Within r²SCAN, a Si vacancy with added 2 H near the interface of nitrided SiO2 on 4H-SiC(11-20) (2.2 Å into the 4H-SiC from interface 1) (remark: one site in one model; the defect moves or rebonds away from this site; includes a wider rearrangement of the stack; not checked against measurements) is found to have a binding energy (positive if bound) relative to 2 separate atoms of interstitial H 6.8 Å into the 4H-SiC (Fermi level at the VBM of 4H-SiC) of 3.73 eV and a binding energy (positive if bound) relative to 2 separate atoms of interstitial H 6.8 Å into the 4H-SiC (Fermi level at mid-gap of 4H-SiC) of 8.10 eV.